crystal; case; method; remark; result
amorphous In-Ga mixed oxide with a molar In-to-Ga ratio of 1:5; "Ga atom (bonded to 4 O; 2.44 Å from the defect) at interstitial H (charge -1; as H on metal; nearest metals Ga at 1.6 Å, Ga at 2.3 Å, Ga at 2.4 Å, Ga at 2.8 Å and Ga at 3.0 Å)"; LAK on r²SCAN geometries; "such values missed their lab check; a learned potential made the glass; usually not the lowest form at this charge"; ⁷¹Ga NMR quadrupolar coupling parameter C_Q -16.4 MHz
amorphous Ga-Zn mixed oxide with a molar Ga-to-Zn ratio of 1:1; "Ga atom (bonded to 5 O; 3.98 Å from the defect) at an O vacancy (charge 0; the missing O was bonded to 2 Ga and 1 Zn; nearest metals Ga at 1.2 Å, Ga at 1.6 Å, Zn at 2.1 Å, Zn at 2.8 Å and Ga at 3.2 Å)"; LAK on r²SCAN geometries; "such values missed their lab check; a learned potential made the glass"; ⁷¹Ga NMR quadrupolar coupling parameter C_Q -16.3 MHz
amorphous Ga-Zn oxide (Ga:Zn = 5:1); "Ga atom (bonded to 5 O; 3.54 Å from the defect) at an O vacancy holding two H (charge 0; as two H on metals; the missing O was bonded to 3 Ga; nearest metals Ga at 1.7 Å, Ga at 1.9 Å, Ga at 2.1 Å, Zn at 2.9 Å and Ga at 3.0 Å)"; HSE06 on r²SCAN geometries; "such values missed their lab check; a learned potential made the glass; the sign means little, as η is near 1"; ⁷¹Ga NMR quadrupolar coupling parameter C_Q 19.2 MHz
amorphous Ga-Zn oxide (Ga:Zn = 2:1); "Ga atom (bonded to 4 O; 2.63 Å from the defect) at an O vacancy holding one H (charge +1; as H on metal; the missing O was bonded to 2 Ga and 1 Zn; nearest metals Ga at 2.1 Å, Zn at 2.4 Å, Ga at 2.5 Å, Ga at 2.6 Å and Zn at 3.2 Å)"; DFT (r2SCAN); "such values missed their lab check; a learned potential made the glass"; "⁷¹Ga NMR quadrupolar coupling parameter C_Q 18.5 MHz; quadrupole asymmetry parameter η 0.61"
amorphous Ga2O3; Ga atom (bonded to 5 O at 1.90 to 2.03 Å), defect-free, quenched sample 6; LAK on r²SCAN geometries; "such values missed their lab check; a learned potential made the glass"; ⁷¹Ga NMR quadrupolar coupling parameter C_Q 15.6 MHz
amorphous In-Ga mixed oxide with a molar In-to-Ga ratio of 1:1; "Ga atom (bonded to 6 O; 2.74 Å from the defect) at interstitial H (charge -1; as a hydroxyl; nearest metals Ga at 2.3 Å, In at 2.6 Å, In at 2.7 Å, Ga at 2.7 Å and Ga at 2.7 Å)"; HSE06 on r²SCAN geometries; "such values missed their lab check; a learned potential made the glass; metals trap two of the electrons, and in HSE06 such forms are almost never as stable as charge +1; includes a lasting rearrangement of the glass"; ⁷¹Ga NMR quadrupolar coupling parameter C_Q -19.6 MHz
amorphous In-Ga mixed oxide with a molar In-to-Ga ratio of 1:2; Ga atom (bonded to 5 O at 1.84 to 2.21 Å), defect-free, quenched sample 5; LAK on r²SCAN geometries; "such values missed their lab check; a learned potential made the glass"; ⁷¹Ga NMR quadrupolar coupling parameter C_Q 16.9 MHz
a-InGaZnO4 obtained at a quenching rate of 3 K ps⁻¹; "Ga atom (with a share of the trapped electrons; neighbours O at 1.89, 1.89 and 1.99 Å; nearest metal Zn at 2.50 Å; 1.43 Å from the defect) at an O vacancy with one H 2.4 Å away (charge -1; as H on metal; the missing O was bonded to 2 Ga and 1 Zn; the metals nearest to the vacant site are Zn at 1.4 Å, Ga at 1.4 Å, Ga at 2.0 Å, Zn at 3.4 Å and Zn at 3.7 Å)"; HSE06 on r²SCAN geometries; "such values missed their lab check; a learned potential made the glass; it may ionize in a larger cell; metals trap two of the electrons, and in HSE06 such forms are almost never as stable as charge +1"; "⁷¹Ga NMR quadrupolar coupling parameter C_Q -24.9 MHz; quadrupole asymmetry parameter η 0.73"
amorphous mixed oxide of indium, gallium and zinc in the atomic proportions 1:4:1; Ga atom (bonded to 5 O at 1.86 to 2.00 Å), defect-free, quenched sample 8; r²SCAN with semicore states; "such values missed their lab check; a learned potential made the glass"; ⁷¹Ga NMR quadrupolar coupling parameter C_Q -8.0 MHz
amorphous mixed oxide of indium, gallium and zinc in the atomic proportions 2:3:1; "Ga atom (bonded to 4 O; 3.96 Å from the defect) at interstitial H (charge +1; as a hydroxyl; nearest metals Zn at 2.3 Å, Zn at 2.4 Å, Ga at 2.4 Å, Ga at 2.5 Å and In at 3.0 Å)"; LAK on r²SCAN geometries; "such values missed their lab check; a learned potential made the glass"; ⁷¹Ga NMR quadrupolar coupling parameter C_Q 21.6 MHz
amorphous In-Ga-Zn oxide (In:Ga:Zn = 1:2:1); "Ga atom (bonded to 4 O; to 5 O without the defect; 2.38 Å from the defect) at an O vacancy (charge 0; the missing O was bonded to 2 Ga and 2 Zn; nearest metals Ga at 1.3 Å, Zn at 1.8 Å, Zn at 2.0 Å, Ga at 2.4 Å and Ga at 3.2 Å)"; HSE06 on r²SCAN geometries; "such values missed their lab check; a learned potential made the glass; includes a lasting rearrangement of the glass"; ⁷¹Ga NMR quadrupolar coupling parameter C_Q 27.8 MHz